First-principles data

In-Ga-Zn oxide (amorphous, 2:3:1 metal atomic ratio), O atom (bonded to 3 In and 1 Zn; to 2 In and 1 Zn without the defect; 3.17 Å from the defect) at an O vacancy holding one H (charge -1; as H on metal; the missing O was bonded to 1 In, 2 Ga and 1 Zn; nearest metals Ga at 1.6 Å, Ga at 1.8 Å, Zn at 2.5 Å, In at 2.8 Å and Ga at 3.3 Å) | DFT (r2SCAN) (remark: such values missed their lab check; a learned potential made the glass; metals trap two of the electrons, and in HSE06 such forms are almost never as stable as charge +1) | quadrupole coupling C_Q of ¹⁷O 2.75 MHz | field-gradient asymmetry η 0.84
MgO (magnesium oxide), cobalt replacing magnesium, net spin 2 μB at charge +1 and 3 μB at charge 0, in a metastable form at charge +1 | HISS (remark: a lower electronic state was found; from an extrapolated curve; such barriers missed their lab check, and real ones can be far lower) | classical capture barrier from the configuration-coordinate curves (hole capture at charge 0) 0.01 eV
monoclinic gallium oxide, calcium replacing gallium neighboring germanium replacing gallium, charge 0, on the Ga site with 6 O at 1.94 to 2.07 Å and the Ga site with 4 O at 1.84 to 1.87 Å, atom: Ge with 4 O at 1.73 to 1.78 Å, part of the defect | HSE06 ΔSCF on r2SCAN geometries (remark: such values missed their lab check) | core-level Ge 2p binding-energy shift (relative to Ge on Ga's site at charge +1) -0.43 eV
bare Au(111) substrate, ordered monolayer of the sulfonic acid C8H18O3S (R-SO3H → RSO3* + ½ H2, R = octyl) | r2SCAN+rVV10 on rev-vdW-DF2 geometries (remark: this kind of calculation missed its lab check; without the herringbone reconstruction) | packing density with the lowest energy per molecule (out of 3.43, 3.92 and 4.58) 4.58 molecules/nm²
Ge (germanium) in Fd-3m, cubic, ordered alloy formed by replacing 1 out of every 16 Ge atoms with P, neutral Ge15P cell of symmetry F-43m, in shear on (111) along [11-2], other stresses relaxed | DFT (r2SCAN) (remark: not checked against measurements; earlier instabilities weren't tested) | ideal shear strength (first peak of the true stress) 5.66 GPa | engineering shear strain at the peak stress 38.5 % | change in the ideal shear strength from the pure host's -8.6 %
m-hafnium oxide, tungsten replacing hafnium neighboring zirconium replacing hafnium, charge 0, spin 1, about C1 symmetry, nucleus: Hf with 7 O at 2.04 to 2.24 Å, 3.4 Å from the atom with the most spin | hybrid DFT (HSE06) | net spin on the atom (in its Voronoi cell) 0.003 electrons | net d spin on the atom (in its PAW sphere) 0.002 electrons
single-layer MoS₂ nanosheet, one impact of a neutral 5 eV F atom, incident along the normal, aimed at a point 0.1 Å from the highest Mo atom, on a line that passes 1.77 Å from S at the top and 1.80 Å from S at the top, slab at 0 K, depths below the host's highest atom, negative above it | r2SCAN molecular dynamics (remark: one trajectory, not a mean) | distance from the projectile to its nearest atom (at 106.8 fs) 1.41 Å | distance from the projectile to its nearest atom (at 251.5 fs) 2.08 Å | distance from the projectile to its nearest atom (at 390.4 fs) 2.26 Å | distance from the projectile to its nearest atom (at 517.7 fs) 1.67 Å | distance from the projectile to its nearest atom (at 661.4 fs) 1.78 Å
V_O–H complex near the Si(001)/SiO₂ interface, 1.1 Å into the amorphous SiO2 from interface 1 | hybrid DFT (HSE06) (remark: one site in one model; one charge is only metastable; the passivant doesn't stay bonded at the defect; this method missed its lab check) | transition level above valence band of Si (+3/+1) -1.34 eV
a-Hf₂Si₂O₅N₂, one triplet O2 molecule, at one cell's bottleneck, in a ring of 2 Hf, 4 Si, 2 N and 4 O atoms, centred 1.84 Å from the nearest atom of the undisturbed glass, closest contact O to O 2.32 Å | transition-state theory on r2SCAN+rVV10 (remark: not checked against measurements; a learned potential made the glass; the search can miss sites where the gas takes an electron or reacts; for the intact gas, which may also react with the glass; uncertain by an order of magnitude or more; a real film may be far more permeable) | log10 of the permeability in mol/(m s Pa) (that cell's, dilute gas, 25 °C) -56.9 | log10 of the permeability in mol/(m s Pa) (that cell's, dilute gas, 200 °C) -41.7 | log10 of the permeability in mol/(m s Pa) (that cell's, dilute gas, 400 °C) -34.0 | log10 of the permeability in mol/(m s Pa) (that cell's, dilute gas, 900 °C) -26.0
SnS-type Janus monolayer SiGeSe₂ having Si–Se atoms on the top face and Ge–Se atoms on the bottom face, uniform polarization reversal at fixed lattice | r2SCAN+rVV10 (remark: not checked against measurements; the gap closes away from the polar form, so it's sensitive to the k-mesh) | switching barrier 686.65 meV per 4-atom cell
zircon (ZrSiO₄), niobium replacing zirconium, in the growth that favours it most, with chemical potentials relative to the elements of -1.35 eV for Nb and -4.46 eV for Zr | r2SCAN with HSE06 band edges (remark: not checked against measurements) | formation energy with Fermi level at valence band top (charge +1) -3.31 eV | formation energy with Fermi level at valence band top (charge 0) 0.67 eV | formation energy with Fermi level in mid gap -0.08 eV
In-Ga-Zn oxide (amorphous, 4:1:1 metal atomic ratio), Ga atom (bonded to 5 O; 3.15 Å from the defect) at an O vacancy with one H 2.9 Å away (charge -1; as H on metal; the missing O was bonded to 3 In and 1 Zn; the metals nearest to the vacant site are In at 1.9 Å, In at 2.1 Å, Zn at 2.2 Å, In at 2.2 Å and In at 3.6 Å) | DFT (r2SCAN) (remark: such values missed their lab check; a learned potential made the glass; it may ionize in a larger cell; metals trap two of the electrons, and in HSE06 such forms are almost never as stable as charge +1) | quadrupole coupling C_Q of ⁷¹Ga -17.9 MHz | field-gradient asymmetry η 0.88